| formula | space group | theory | upper bound on the polarization switching barrier [meV atom⁻¹] | potential-well depth of the polar phase (upper limit) [meV atom⁻¹] | upper limit of the intrinsic coercive field [MV/cm] | energy difference ΔE (non-polar reference minus polar structure) [meV atom⁻¹] |
|---|---|---|---|---|---|---|
| NaGaSiO4 | P63, no. 173 | r²SCAN | 676 | 118 | 310 | 118 |